Calculated properties

4H-SiC, doped with 10^19.25 cm⁻³ Al, grown at 1870 °C with anion share 1 | r²SCAN | log10 of the holes per cm³ 18.49 | log10 of the compensating charge per cm³ 13.2 | supersaturation -0.937 eV
Ga-doped Ge (10^20.22 cm⁻³) grown at 900 °C | HSE (25% exact exchange in Si, 33% in Ge) defect energies with mass action | log10 of the holes per cm³ 20.22 | log10 of the solubility per cm³ 20.72 | supersaturation -0.381 eV